## La3MgPt [C2/m]
r2SCAN results
volume-normalized absorption cross section of a small nanosphere in water (400–700 nm): 25 μm²/μm³
volume-normalized absorption cross section of a small nanosphere in water (700–1350 nm): 4.5 μm²/μm³

## YIrBi [P-62m, no. 189]
r2SCAN results
Im ε_inter at ħω = 3 eV: 19
Im ε_inter at ħω = 5 eV: 12

## Ni2Ru2Rh [C2/m]
r2SCAN results
N_3d(E_F) of Ni in states/(eV·Ni atom): 0.92
N_4d(E_F) of Ru in states/(eV·Ru atom): 1.19
N_4d(E_F) of Rh in states/(eV·Rh atom): 0.78

## Y3Zn4Al2 [C2/m, no. 12]
r2SCAN results
dip position in the reflection spectrum: 460 nm
R_min at the reflectivity dip: 35 %

## hafnium pyroarsenate [P21/c, no. 14]
r2SCAN results
calculated band gap E_g: 4.98 eV

## K4TlY3O8 [R-3m]
r2SCAN results
energy above the convex hull: 16 meV/atom
cohesive energy: 5.08 eV/atom
crystal density: 4.91 g/cm³
E_form (SOC): -2.535 eV/atom

## Nb2NiSeS4 [Cmcm, no. 63]
r²SCAN+rVV10 results
electric field gradient V_zz at Ni: -1.96 ×10²¹ V/m²
Ni quadrupolar asymmetry parameter η_Q: 0.19
magnitude of e²qQ/h at the Ni site: 7.68 MHz
highest NQR transition frequency for Ni: 3.86 MHz
electric field gradient V_zz at Nb: -3.40 ×10²¹ V/m²
Nb quadrupolar asymmetry parameter η_Q: 0.99

## CaPdF6 [P-31c]
r2SCAN results
incompressibility: 26 GPa

## Ag5Cl2F5 [P-1, no. 2]
r2SCAN results
Cl magnetic moment: -0.04 μ_B

## Ba2Sn2Sb2P [C2/m]
r²SCAN+rVV10 results
elastic tensor component C11: 70.9 GPa
elastic tensor component C12: 6.8 GPa
elastic tensor component C13: 25.8 GPa
elastic tensor component C22: 76.2 GPa
elastic tensor component C23: 28.3 GPa
elastic tensor component C33: 66.7 GPa

## Rb3TlTh2S6 [C2/m, no. 12]
r²SCAN+rVV10 results
volume: 30.5 Å³ per atom

## NbWMo2 [P4/mmm, no. 123]
r2SCAN results
formation energy from the elements: -0.10 eV/atom

## C10H10AgF6N4PS [P21212, no. 18]
r²SCAN+rVV10 results
hole density-of-states effective mass: 8.9 m0
effective density of states in the valence band at 300 K: 6.6e+20 cm^-3
VB1–VB2 splitting: 0.00 eV

## CoGa3 [Pnma, no. 62]
r2SCAN results
mean Bader atomic volume of cobalt: 13.3 Å^3
mean Bader atomic volume of gallium: 14.7 Å^3

## BaSr2Zn2 [C2/c]
r2SCAN results
remark: metallic, and in good metals electrons carry most of the heat
bulk/shear modulus ratio: 2.36
longitudinal elastic wave velocity (v_l): 2.53 km/s
transverse sound velocity: 1.31 km/s
Debye sound velocity v_D: 1.47 km/s
θ_D: 129 K
glass limit of κ_lat: 0.25 W/m-K

## K3GaS3 [P21/c, no. 14]
r²SCAN+rVV10 results
number of electrons in occupied 3p states per K atom: 6.0
occupied K 3p band centre relative to the VBM: -12.94 eV
number of electrons in occupied 4s states per Ga atom: 0.9
occupied Ga 4s band centre relative to the VBM: -6.80 eV
number of electrons in occupied 4p states per Ga atom: 1.8
number of electrons in occupied 3p states per S atom: 5.0

## magnesium gallium selenide [I-42m, no. 121]
r²SCAN+rVV10 results
dE_g/dP: 54.8 meV/GPa
calculated change in band gap per unit volumetric strain: -2.31 eV
calculated direct-gap volume deformation potential a_V: -2.18 eV
bulk modulus: 42.2 GPa

## CaScSe2 [R-3m]
r2SCAN results
remark: metallic, and in good metals electrons carry most of the heat
carrier thermal conductivity at 300 K according to the Wiedemann–Franz law: 23 W/m-K
bulk/shear modulus ratio: 1.49
longitudinal elastic wave velocity (v_l): 5.40 km/s
transverse sound velocity: 3.21 km/s
Debye sound velocity v_D: 3.56 km/s
θ_D: 374 K
glass limit of κ_lat: 0.82 W/m-K

## Mn4ZnSiC2 [P-6m2, no. 187]
r2SCAN results
NN Mn–C separation: 1.96 Å
NN Mn–Si separation: 2.52 Å
NN Mn–Zn separation: 2.69 Å

## FeNi2Ir3 [C2/m]
r2SCAN results
Fe-projected spin moment magnitude from a calculation with spin-orbit coupling: 3.18 μ_B
Ni-projected spin moment magnitude from a calculation with spin-orbit coupling: 0.66 μ_B

## NbIn [P21/m, no. 11]
r2SCAN results
absorptive part ε_2 of the interband dielectric function averaged from 800 to 2500 nm: 33

## KIn2PuCl6 [R3, no. 146]
r²SCAN+rVV10 shifted to the HSE06 gap results
n_∞: 1.78
high-frequency dielectric constant ε_∞: 3.16
refractive index at 589 nm: 1.81
birefringence in the long-wavelength limit: 0.015
birefringence at 589 nm: 0.016
V-number: 34

## MgInCr4Se8 [F-43m, no. 216]
r2SCAN results
number of electrons in occupied 5s states per In atom: 1.1
centroid of the occupied In 5s PDOS (E_F = 0): -7.07 eV
number of electrons in occupied 5p states per In atom: 1.5
number of electrons in occupied 3d states per Cr atom: 4.7
centroid of the occupied Cr 3d PDOS (E_F = 0): -3.02 eV
number of electrons in occupied 4p states per Se atom: 4.7

## RaNp2N4 [Fd-3m, no. 227]
r2SCAN results
formation energy from the elements: -1.28 eV/atom